Calculated properties

DFT (PBEsol) run on Al5Fe6Mn in No. 65 (remark: doubtful) finished: net spin moment = 0.38 Bohr magnetons per atom
DFT (PBEsol) run on ZnMnIn2F6 in No. 225 finished: net spin moment = 0.50 Bohr magnetons per atom
rev-vdW-DF2 run on FeGe2F6 in No. 2, -2% (001) biaxial strain finished: net spin moment = 0.44 Bohr magnetons per atom
BEEF-vdW run on Ta3NbFe4Co4Ga4 in P-43m, at 6 GPa finished: net spin moment = 0.25 Bohr magnetons per atom
DFT (PBEsol) run on Mn3Ni5 in Cmmm, -1% uniaxial strain along [010] finished: net spin moment = 1.63 Bohr magnetons per atom
DFT (r2SCAN) run on distrontium iridium tetroxide (Sr2IrO4) in No. 10 finished: net spin moment = 0.14 Bohr magnetons per atom [measured: Sr2IrO4 (I41/acd): saturation moment per atom = 0.02 μB (weak ferromagnetic moment from spin canting, approximate)]
DFT (r2SCAN) run on Co2Np in No. 227, +2.25% (001) biaxial strain finished: net spin moment = 0.62 Bohr magnetons per atom
hybrid DFT (HSE06) run on lanthanum iron oxide (LaFeO3) in No. 62 finished: net spin moment = 1.00 Bohr magnetons per atom [measured: saturation moment per atom = 0.0088 μB (orthorhombic perovskite, single crystal, in a saturating field, weak ferromagnetic moment of canted antiferromagnet)]